Computed values

Q: What does r²SCAN+rVV10 give for Ag1 Al1 Cd1 Te3 in No. 20?
A: The net magnetic moment μ is 0.0 μ_B/atom.